Simulation summary

DFT-r2SCAN gives triclinic Rb-Li-Sn compound Rb2LiSn4 [P-1] a theoretical minimum vertical band gap in the presence of SOC of 1.24 eV.

DFT-r2SCAN gives rhombohedral radium bismuth tantalum oxide (Ra2BiTaO6) [R-3] a theoretical minimum vertical band gap in the presence of SOC of 2.37 eV.